Formula & Space group & Case & Functional & Remark & Result \\
\hline
rhombohedral Al1 O6 Sc1 Y2 & #146 & - & DFT-PBE & - & density 4.648 g/cm³; mean distance to the nearest neighbour 2.032 Å; lattice constant a 5.427 Å; lattice constant c 14.53 Å; mean distance from the Y site to its 6 nearest neighbours 2.296 Å \\
KInHf2O6 & P4/mmm & at 2.5 GPa & PET-MAD-S 1.6 (machine-learned potential) & - & volume 13.4 Å³/atom \\
vacancy-ordered double perovskite Rb$_{2}$ZrCl$_{6}$ & #225 & - & DFT-PBE & without LO-TO splitting & highest zone-center phonon 313 cm-1 \\
monoclinic O4 Se2 Si3 & #5 & - & WC & - & hole mass (harmonic mean over directions) 1.281 m_e \\